Simulation summary

hydroxylated α-cristobalite SiO₂(101) (4.9 OH/nm², single silanols), etch step (*O)3ZrF + HCl(g) → (*O)2ZrClF···*OH (HCl adding across the Zr-O back bond; Zr in place of the reacting Si atom), 1.63 nm² slab model by RPBE//r2SCAN+rVV10 (remark: r2SCAN+rVV10 missed its lab check on barriers; a lower adsorbed state, with the proton already passed, may exist) → activation barrier (from the adsorbed state) 0.27 eV
hydrogen-passivated silicon (001) 2×1 surface having SB steps without rebonded edge atoms, reaction SnCl4(g) + H* → SnCl3* + HCl(g) (exchange with a surface group; the two bonds swap partners) at a surface Si atom at a step's edge, lateral cell area of 4.73 nm² by RPBE//r2SCAN+rVV10 (remark: not checked against measurements) → activation barrier (from the adsorbed state) 2.24 eV, transition-state energy (relative to the separated reactants) 2.46 eV, reverse barrier (from the adsorbed products) 1.82 eV, overall barrier (largest rise from any state to a later one, desorption included) 2.46 eV